Computed values

formula; space group; case; theory; remark; atomic displacement along the outward surface normal from the bulk-truncated position [Å]; magnitude of the lateral shift from the unrelaxed bulk position [Å]; Bader effective charge Q [e]; closest Al-Ru contact [Å]; magnetic moment on the atom [μ_B]
(311) cubic RuAl surface; Pm-3m; slab thickness 16.2 Å, surface cell 1×1, ions relaxed, plane spacing d = 0.45 Å at the cut, as-cut terminations Ru and Al, Ru side, Al atom at depth 0.32 Å (outermost atom at 0); r²SCAN; r2SCAN probably overstates the clean faces' magnetism; -0.13; 0.16; 1.48; 2.442; 0.00